First-principles data

Crystal, Theory, Remark, Result
Se replacing one S atom in isolated 1L pentagonal PdS2, r2SCAN+rVV10, "a lower bound, as the guest's own compounds aren't counted; not checked against measurements", "formation enthalpy of the neutral defect in the S-rich limit, with the Se chemical potential set by solid Se 0.12 eV; formation enthalpy of the neutral defect in the Pd-rich limit, with the Se chemical potential set by solid Se -0.20 eV"
P on S's site in free-standing monolayer MoS2 (2H) under 4% biaxial tension, rev-vdW-DF2, "a lower bound, as the guest's own compounds aren't counted; not checked against measurements", "formation energy of the neutral defect under Mo-rich conditions, with P from black P 0.41 eV; formation energy of the neutral defect under S-rich conditions, with P from black P 1.68 eV"